hexagonal GaY2Se (P6_3/mmc) by r²SCAN+rVV10 => compression modulus 71 GPa
monoclinic Nb7FeBa8O28 (Cm) by r²SCAN => formation energy -2.93 eV/atom
Y4GeN3 (P63/mmc) by r²SCAN => elongation of the equilibrium morphology 1.17, degree of flatness of the equilibrium particle shape 1, fraction of the Wulff shape covered by the predominant {hkl} family 51 %, Wulff-averaged surface energy 1.572 J m-2, 5 nm particle formation energy -1.428 eV/atom, sphericity of the equilibrium crystal shape 0.94
spinel Al2CdO4 by r²SCAN+rVV10 => magnetization M 0.00 Bohr magnetons per atom
(10-14)-oriented rhombohedral ordered Zr0.5Ti0.5C surface (R-3m) by PBEsol => γ_surf 1.78 J m-2
monoclinic ZnCu2SiTe2Se2 (C2) by the study of doping limits (r²SCAN, against HSE06's band edges) => depth of the n-type pinning level below the bottom of the conduction band 0.95 eV, VBM-referenced Fermi energy at the hole-doping limit -0.09 eV
(110)-oriented Heusler InPd2Lu surface by r²SCAN => γ_surf 1.19 J m-2
(121)-oriented tetragonal HgCuAgGeTe4 surface (I-4) by r²SCAN+rVV10 => γ_surf 0.46 J m-2